With rev-vdW-DF2, we obtain for C2F4 (P21/c) a magnetic moment per atom of 0.0 μB per atom. With r2SCAN+rVV10, we obtain for AlSiSe (R-3m) a bulk modulus K of 39 GPa. Calculations on interstitial H in GaAuTe<sub>2</sub> (I-42d) with r2SCAN+rVV10 (remark: in a cell of 8 atoms) yield a change in cell volume induced by one extra hydrogen atom of 2.2 Å³. With r2SCAN+U, with faces that a learned potential relaxed and DFT didn't, we obtain for LiFeO2 (Pna21) a formation energy of a 5 nm nanoparticle from MLIP-relaxed slabs (no DFT relaxation) of -1.811 eV per atom. With HSE06+D3, we obtain for B<sub>15</sub>PN<sub>16</sub> (C2) a density of 2.40 g/cc and an energy relative to competing phases of 71 meV/atom. With r2SCAN+rVV10, we obtain for Nb<sub>2</sub>HfTe<sub>9</sub> (P2<sub>1</sub>/m) a density of 7.47 g/cc, an energy relative to competing phases of 45 meV/atom, a cohesive energy per atom of 4.05 eV per atom and a DOS at the Fermi level of 0.28 per eV per atom. Calculations on the (041) surface of HfCd (Cmcm) with PBEsol yield an E<sub>vac</sub> − E<sub>F</sub> of 3.8 eV. With HSE06, we obtain for ZnAgYAs<sub>2</sub> (P3m1) a calculated smallest direct gap of 0.94 eV, a calculated band gap with SOC of 0.82 eV, a density of 6.45 g/cc and an energy relative to competing phases of 42 meV/atom. With DD-r2SCANH with spin-orbit coupling, we obtain for MoSn<sub>3</sub>Te<sub>3</sub>O<sub>2</sub>F<sub>16</sub> (C2) a DD-r²SCANH direct–fundamental gap difference E<sub>g</sub>,dir − E<sub>g</sub> of 0.02 eV. Calculations on InZr2N2 (R3m) with r2SCAN yield a formation energy from the elements of -1.4 eV per atom. Calculations on the (110) surface of Li4SrO (P4/nmm) with PET-MAD yield a ΔE<sub>ads</sub> of undissociated NH<sub>3</sub> (relaxed and computed with an ML potential) of -0.57 eV. Calculations on the (391) surface of Cr2GeO6 (Cmmm) with r2SCAN yield an E<sub>vac</sub> − E<sub>F</sub> of 6.5 eV.